First-principles data

Al(N(CH3)2)(CH3) adsorbed on W(110) by rev-vdW-DF2 → minimum bond length from adsorbed-species aluminum to surface tungsten 2.65 Å, minimum bond length from adsorbed-species nitrogen to surface tungsten 2.23 Å, adsorbate Al–C bond length 1.97 Å, adsorbate Al–N bond length 1.95 Å, adsorbate C–N bond length 1.48 Å
Sr adatom on free-standing DV-graphene with 4 rim C atoms exchanged for O, where it lands by r2SCAN+rVV10 (remark: this method missed its lab check) → atom–sheet distance, measured from the sheet's mid-plane 1.20 Å
gas-phase reaction MoF6 + C6H5OH → Mo(OC6H5)F5 + HF, second reactant: a molecular model of a phenolic hydroxyl; surface modeled: an oxidised carbon mask, or a resist by transition-state theory with Eckart tunneling on r2SCAN-D4//ωB97X-D3(BJ) (remark: not checked against measurements) → log10 of the high-pressure-limit rate constant (cm³ molecule⁻¹ s⁻¹) at 100 °C -21.2, log10 of the high-pressure-limit rate constant (cm³ molecule⁻¹ s⁻¹) at 200 °C -19.9, log10 of the high-pressure-limit rate constant (cm³ molecule⁻¹ s⁻¹) at 300 °C -19.1, log10 of the high-pressure-limit rate constant (cm³ molecule⁻¹ s⁻¹) at 400 °C -18.5
Si, boron-vacancy complex, charge 0, Cs symmetry, local vibrational mode: the 2nd highest of 2 by r²SCAN → mode kinetic energy fraction on the defect B 0.78, fraction of the mode's kinetic energy on a Si atom 2.03 Å from the defect's B atom (largest fraction among 3 such atoms) 0.14, 2nd highest kinetic energy distribution (KED) fraction among the 3 silicon atoms 2.03 Å from the defect's boron 0.04, fraction of the mode's kinetic energy on a Si atom 2.03 Å from the defect's B atom (3rd largest fraction among 3 such atoms) 0.03, displacement angle θ relative to ⟨111⟩ (defect B) 19 deg
gaseous MoF3Cl⁻, anion of: chlorotrifluoromolybdenum by ωB97M-V//ωB97X-D3(BJ) → multiplicity of the electronic ground state 4
H interstitial in amorphous In-Ga-Zn-O (In:Ga:Zn = 10:1:1), charge -1, with H bonded to In at 1.87 Å, In at 2.19 Å, and 2.41 Å from the nearest O by r²SCAN (remark: a learned potential made the glass; this method's wavenumbers just missed their lab check) → highest H vibrational frequency in the harmonic approximation 1315 1/cm, Bader charge of the hydrogen atom -0.44 e
amorphous In-Ga-Zn-O (In:Ga:Zn = 1:1:2), Ga atom (bonded to 4 O; 1.94 Å from the defect) at an O vacancy (charge +2; the missing O was bonded to 2 Ga and 1 Zn; nearest metals Ga at 1.7 Å, Zn at 1.9 Å, Ga at 1.9 Å, Zn at 3.3 Å and In at 3.3 Å) by r²SCAN (remark: not checked against measurements; a learned potential made the glass; the structure isn't a minimum in HSE06; includes a lasting rearrangement of the glass; without the cell's charged background, about 0.2 eV higher per unit of positive charge; with the core hole its sign may differ) → initial-state Ga 1s core-level binding energy shift relative to the Ga average in the defect-free film 0.07 eV, initial-state gallium 1s core-electron binding energy minus that of the same atom without the defect 0.35 eV
substrate-free HfO$_2$ film with a thickness of 3 cation layers, cut parallel to the (100) plane of the polar Pca21 crystal, polar axis c, bare by PBEsol on r2SCAN+rVV10 geometries (remark: not checked against measurements) → bulk energy difference ΔE, parent phase minus monoclinic (P21/c) phase 60.0 meV per cation
cubic Rh (space group Fm$\bar{3}$m), (557) facet, unreconstructed, vicinal to (111) by GGA-PBEsol (remark: not checked against measurements) → surface energy 2.7 J/m^2
Cl⁻ substitution at [Pt(OH)$_6$]²⁻ in water (consuming H⁺ and giving [PtCl(OH)$_5$]²⁻ + H$_2$O) by PBE0-D3(BJ)/SMD//B3LYP-D4 with no outer waters and a literature proton hydration energy (remark: not checked against measurements, and ωB97M-V/SMD's mean absolute error on binding constants is 8.1 log units) → base-10 logarithm of the equilibrium constant at 25 °C 17.7
MeCp adsorbed on Ir(111) by rev-vdW-DF2 → Bader charge on the adsorbate (net) -0.06 e, adsorbate-induced work function change, one adsorbate per 1.03 nm² -1.22 eV, highest harmonic vibrational frequency of the adsorbate 3095 1/cm
F-terminated β-Ga$_2$O$_3$(010) (11.6 F/nm²), ligand transfer F* + AlCl(CH3)2 → Cl* + AlF(CH3)2, which hands Cl to a top Ga atom (originally bonded to 3 F and 2 O; already with 2 Cl in place of as many F), 1.37 nm² cell by r2SCAN+rVV10 (remark: not checked against measurements; other bonds change too; the ligand ends on another atom; the surface is metastable, as it has a lower form) → overall reaction energy, separated reactants to separated products -0.55 eV, ΔE$_{des}$ of the gaseous product 1.26 eV